crystal & space group & case & functional & remark & ¹⁸¹Ta anisotropic hyperfine parameter b (A∥ = a + 2b) [MHz] \\
\hline
HZO & No. 7 & complex of magnesium substituting for hafnium and tantalum substituting for hafnium, polar orthorhombic phase, Hf and Zr in alternate (001) planes, charge 0, spin 1/2, about C1 symmetry, nucleus: Ta with 7 O at 1.87 to 2.26 Å, part of the defect, 3.76 Å from the atom with the most spin & HSE06 hybrid DFT & transition-metal guests' couplings missed their lab check; the isotropic part lacks core polarization; in a test radical the isotropic part was over 25% off the all-electron value & -0.26 \\
m-hafnium dioxide & - & complex of indium substituting for hafnium and tantalum substituting for hafnium, charge +1, spin 1/2, about C1 symmetry, nucleus: Ta with 7 O at 1.93 to 2.25 Å, part of the defect, 3.71 Å from the atom with the most spin & PBEsol on HSE06 geometries & transition-metal guests' couplings missed their lab check; the isotropic part lacks core polarization & 0.39 \\